First-principles data

1. MnW7O24 (space group P-1), element: O: r2SCAN+U energy of a vacancy of O in a face -1.12 eV
2. Ca7Cu17O24 (space group Pmm2), ion: O, by: vacancy, directions: 1: a learned potential (on structures that it relaxed and DFT didn't) migration barrier for O by vacancies along the easiest path, by a learned potential 1.52 eV
3. MgScHfN<sub>3</sub> (space group C2/m): r2SCAN meta-GGA net magnetic moment 0.0 μB/atom
4. CoTi7O16 (space group P21/m): r2SCAN meta-GGA formation energy -3.0 eV/atom
5. Sr<sub>5</sub>GaO<sub>2</sub> (space group Cmmm): r2SCAN meta-GGA shear modulus 30 GPa, Young's modulus 72 GPa
6. Mg2GeSe3 (space group P-3m1): r2SCAN meta-GGA shear modulus 42 GPa, Young's modulus 104 GPa
7. CuMo2O6 (space group P-1): r2SCAN+U formation energy -1.6 eV/atom
8. RbSnSb (space group P6<sub>3</sub>mc): r2SCAN+rVV10 density 4.73 g/cm³, energy above competing phases -39 meV/atom, cohesive energy 2.79 eV/atom
9. L12 Pt<sub>3</sub>Sn, (111) slab, slab: large: r2SCAN meta-GGA adsorption energy of H by r2SCAN -0.71 eV, adsorption energy of S by r2SCAN -1.45 eV, adsorption energy of H less that of S by r2SCAN 0.74 eV
10. Cu<sub>2</sub>Cd<sub>3</sub>Ge<sub>2</sub>S<sub>8</sub> (space group P-4), (101) slab, another cut: r2SCAN meta-GGA surface energy 0.5 J/m2
11. Zr<sub>2</sub>AlGe<sub>2</sub>Sb (space group Cmcm): r2SCAN meta-GGA shear modulus 69 GPa, Young's modulus 171 GPa
12. ZnGa<sub>4</sub>GeSi<sub>3</sub>O<sub>15</sub> (space group P2<sub>1</sub>/m), (001) slab: r2SCAN meta-GGA ionization energy 8.1 eV
13. MgSiF6 (space group Fm-3m): r2SCAN meta-GGA bulk modulus 95 GPa
14. CsKSr<sub>2</sub>Mg<sub>8</sub>Al<sub>6</sub>Si<sub>2</sub>N<sub>16</sub> (space group P2/m): r2SCAN meta-GGA net magnetic moment 0.0 μB/atom
15. RbCu<sub>4</sub>P<sub>2</sub> (space group R-3m): r2SCAN meta-GGA bulk modulus 70 GPa
16. ScHf<sub>3</sub>Ni<sub>12</sub> (space group Im-3m): r2SCAN meta-GGA density 10.66 g/cm³, energy above competing phases 11 meV/atom, cohesive energy 5.40 eV/atom, states at Fermi level 0.21 per eV per atom